DFT results

formula & space group & method & bulk modulus [GPa] \\
\hline
tetragonal cadmium copper oxide (CdCuO₂) & P4/mmm & PET-OMat-S (machine-learned potential) & 140 \\
tetragonal strontium aluminum niobate (Sr₂AlNbO₆) & P4/mmm & MACE-MPA-0 (machine-learned potential) & 158 \\